Computed values

At the rev-vdW-DF2 level, the reaction AlH(CH3)2* → Al(CH3)2* + H* on Al/Cu-terminated η2-CuAl(001) (axes b < c < a) (remark: this method missed its lab check) shows an activation barrier from the adsorbed reactant of 0.68 eV and an energy of the transition state relative to the gas-phase reactant of -1.08 eV.

According to HSE06, a regular As-As bond near the interface of Al2O3 on As-terminated GaAs(001) (1.5 Å into the GaAs from interface 2, the lower As-terminated (001) face of GaAs against Al2O3, at a site bonded to 1 Al + 1 As + 2 Ga) (remark: one site in one model; one charge is only metastable; a lower state of another sort isn't counted; a charge may be bound only by the small cell; this method missed its lab check) has a transition level above valence band of GaAs (0/-1) of 1.28 eV, a transition level below conduction band of GaAs (0/-1) of -0.03 eV, a transition level above valence band of amorphous Al2O3 (0/-1) of 4.93 eV and a transition level below conduction band of amorphous Al2O3 (0/-1) of 0.51 eV.

At the PBEsol level, Zn-doped polar orthorhombic Hf₀.₅Zr₀.₅O₂ (Pca2₁) with Zn on 3.12% of cation sites and charge-compensating vacancies on 1.56% of O sites (Zr₁₆Hf₁₅ZnO₆₃ SQS supercell, one configuration, matched to the polar phase's (111) plane at 0% biaxial strain, own lowest-energy orientation) (remark: not checked against measurements) shows an energy relative to the polar Pca21 film of 0.0 meV per formula unit.

According to r2SCAN, cleavage fracture on a (100) plane decorated with Zn_Cu substitutional defects in cubic Cu (Fm3̄m, cubic) (Γ_Zn = 3.92 nm⁻² (1 per 4 primitive 2D cells), cell charge q = 0, cleaved between atomic planes spaced by 1.79 Å) has a rigid separation energy (at a rigid opening of 0.25 Å) of 0.247 J/m², a rigid separation energy (at a rigid opening of 0.45 Å) of 0.645 J/m², a rigid separation energy (at a rigid opening of 0.56 Å) of 0.889 J/m², a rigid separation energy (at a rigid opening of 0.65 Å) of 1.090 J/m², a rigid separation energy (at a rigid opening of 0.9 Å) of 1.614 J/m² and a rigid separation energy (at a rigid opening of 1.4 Å) of 2.396 J/m².

According to r2SCAN ΔSCF on r2SCAN+rVV10 geometries, a surface O atom (bonded to 3 Zn, and to Zn of the adsorbate; level with the adsorbate-free surface's top heavy atom) beside the adsorbed product of the step O-H* + ZnMe2 → O-ZnMe* + CH4 on hydroxylated wurtzite ZnO(0001) (5.6 bridging OH/nm²) (θ = 0.92 nm⁻²) (remark: its lab check passed, but had no case like this; the slab has an unscreened polarization field; the slab's own field lowers the top's lines by roughly 0.2 eV against the substrate's; the product may have lower forms) has a core-level O 1s binding energy (from the vacuum level of the adsorbate-free surface, calibrated to one measured line) of 532.71 eV, a core-level O 1s binding-energy shift (relative to the substrate's own line) of -0.56 eV and an initial-state part of the O 1s shift (relative to the substrate's own line) of -0.51 eV.

According to optB88-vdW//rev-vdW-DF2, the surface reaction H₂O₂* → OOH* + H* over Rh(111) in the presence of 1.9 adsorbed acac groups per nm² (1.57 nm² cell, acac: acetylacetonate) (remark: the same calculation in rev-vdW-DF2 missed its lab check on clean surfaces' barriers; only an estimate, as no saddle converged; a reactant or product has no intact minimum; the clean surface's value is doubtful; the clean surface's cell may differ in width; further bonds break past the saddle) has an energy of the transition state less that on the clean surface, both relative to the gas of -0.16 eV.

According to PBEsol, the band of the Ge-O stretch of OH bonded to Ge (2 modes per cell) at the reacting site after the step O-H* + MoO2Cl2 → O-MoO2Cl* + HCl on Ge(100)-(2×1), with one OH and one H on each dimer, and every OH on the same side of the row (1.3 nm² cell) (remark: the product may have lower forms) has a mean length of the stretching bonds of 1.854 Å.

At the B3LYP-D4/C-PCM level, the wet-etch step in which HF in water breaks the Ge-F bond of Ge(OH)₃-F (extra explicit waters: 3, etchant: 1 M, mechanism: associative) (remark: this method missed its lab check) shows a Gibbs energy rise at 25 °C (between the two points that set ωB97M-V's barrier) of 21.8 kJ/mol.